* antifluorite Li2O: DFT-PBEsol static dielectric constant 7.5 [experimental value: static permittivity = 8.1 (single crystal, 298 K)]